DFT results

DD-PBE0 on HSE06 geometries gives Be on Al's site next to C on N's site in wurtzite AlN in P63mc (charge -1, spin 1/2, about C3v symmetry, nucleus: Al with 4 N at 1.89 to 1.90 Å, 4.79 Å from the atom with the most spin, mean of 3 alike) a quadrupole coupling eQVzz/h of ²⁷Al of 0.95 MHz and a net spin on the atom (in its Voronoi cell) of 0.004 electrons.